Calculated properties

According to PBEsol, an As-on-Se substitution in zinc-blende ZnSe in No. 216 (defect charge of -1) has an As–Zn distance to the 4 nearest Zn neighbors of 2.35 Å and a stretching force constant between arsenic and each of its 4 nearest zinc atoms of 7.1 eV/Å².